Simulation summary

## Hf$_{5}$Mn$_{4}$Zn (P4/mmm)
DFT (r2SCAN) results
μ_0M_s: 0.37 T
electron spin polarisation at ε$_{F}$: -40 %

## h-lithium manganese borate
r2SCAN+U results
splitting between the top valence band and the next same-spin band: 0.00 eV

## Sb$_{2}$AsTe (R$\bar{3}$m)
r2SCAN+rVV10 results
R(450 nm): 90 %
R(550 nm): 90 %
R(633 nm): 90 %
R(650 nm): 90 %

## La2Pd4CuZn3 (P-4m2)
DFT (r2SCAN) results
bandwidth of hyperbolic dispersion: 0.00 eV
average interband dielectric loss factor ε″ over the 800–2500 nm band: 43

## LiBiAs$_{2}$O$_{7}$ (C2)
r2SCAN shifted to the HSE06 gap results
index of refraction at 589 nm for light polarized 13° from the c-axis: 1.94
n (E ∥ b, λ = 589 nm): 1.96
refractive index n at 22° from [100] (λ = 589 nm): 1.98

## LiCuMg$_{2}$O$_{4}$ (C2/c)
DFT (r2SCAN) results
atomic volume: 9.3 Å³/atom

## La2ScAg3Sn4 (P-4m2)
DFT (r2SCAN) results
absorption cross section per unit volume of a small sphere in water from 400 to 700 nm: 15 μm²/μm³
absorption cross section per unit volume of a small sphere in water from 700 to 1350 nm: 5.4 μm²/μm³

## Na$_{2}$AgU$_{2}$Se$_{6}$ (C2/m)
r2SCAN+rVV10 results
⟨q$_{Bader}$⟩(Na): 0.86 e
⟨q$_{Bader}$⟩(Ag): 0.42 e
⟨q$_{Bader}$⟩(U): 2.00 e
⟨q$_{Bader}$⟩(Se): -1.02 e

## SrCa3F8 (Pm-3m)
DFT (r2SCAN) results
average Bader volume per Sr atom: 15.5 Å³
average Bader volume per Ca atom: 11.5 Å³
average Bader volume per F atom: 14.8 Å³

## FrV2Cl8 (C2/m)
r2SCAN+U+rVV10 results
V 3d orbital occupancy per atom: 3.4
occupied V 3d band centre relative to E$_{F}$: -2.90 eV
Cl 3p orbital occupancy per atom: 5.4
occupied Cl 3p band centre relative to E$_{F}$: -3.16 eV

## ZrNiAuAl (P$\bar{3}$m1)
DFT (r2SCAN) results
shear modulus of elasticity: 70.0 GPa
tensile modulus: 182 GPa
Poisson ratio: 0.30
density ρ: 9.40 g/cm³
B: 153 GPa
A^U: 0.36

## Y$_{3}$Co$_{8}$Ni (R$\bar{3}$m)
DFT (r2SCAN) results
theoretical E$_{g}$: 0.00 eV